Calculated properties

Within DSH, tetragonal MgS (magnesium monosulfide) (P4_2/mnm) (-1% isotropic strain within the (110) plane) is found to have a calculated band gap of 5.54 eV.